DFT results

Compound	Space group	Theory	Formation energy per atom [eV per atom]
tetragonal Ga2KNaTe4	I422	DFT (PBEsol)	-0.61